Calculated properties

Formula, Symmetry, System, Functional, Remark, CBM effective mass [m_0]
Pb2InTaO6 (lead indium tantalate), I4/m, -, r²SCAN, -, 0.32
Y2O3 (yttrium oxide), R-3c, "under biaxial strain of +1.5% in the (0001) plane, other dimensions fixed", PBE, -, 0.49
ordered Sc0.25Ga0.25Al0.5N, P3m1, "under biaxial strain of -1.5% in the (0001) plane, other dimensions fixed", PBEsol, -, 0.98
Mg2ZrGeO6, Pmm2, -, PW91, -, 0.40
Mg6S5Se, P3m1, under biaxial strain of +2% in the (10-10) plane, PBEsol, -, 0.24
lithium bismuth selenide (Li3BiSe3), R3c, -, PBEsol, doubtful, 0.66
Zr2HfGeSi2N8, Cm, -, PBE, -, 0.42
ordered Sc0.5In0.5N, C2/m, under biaxial strain of +0.5% in the (001) plane, PBEsol, -, 0.45
WSSe, -, "sheet, uniaxial ε = +4% along the shortest lattice translation", vdW-DF-C09, -, 0.34
cesium potassium sulfide (CsKS), F-43m, -, LDA, -, 0.34
TaNb2AsO10, Pm, pressure: 8 GPa, PBEsol, -, 0.78
ordered Cd0.2Mg0.8S, R3m, -, BLYP, -, 0.25